Computed values

Q: What does HSEsol give for RbK₅F₆ (No. 12) (remark: doubtful: it includes the strain energy of another functional's geometry)?
A: The mixing energy relative to KF and RbF in the Fm$\bar{3}$m structure is 3.937 meV/atom.

Q: What does PBE give for Rb$_{2}$KF$_{3}$ (No. 15) (remark: doubtful: it includes the strain energy of another functional's geometry)?
A: The mixing energy relative to KF and RbF in the Fm$\bar{3}$m structure is 6.719 meV/atom.